Simulation summary

According to r2SCAN+rVV10, BaSrPtGe (space group R3m) (remark: metallic, and in good metals electrons carry most of the heat) has an electronic thermal conductivity by Wiedemann Franz at 300 K (r2SCAN) of 10 W/(m K), a bulk over shear modulus of 2.60, a longitudinal sound speed of 2.47 km/s, a transverse sound speed of 1.24 km/s, a mean sound speed of 1.39 km/s, a Debye temperature of 126 K and a minimum lattice thermal conductivity of 0.25 W/(m K).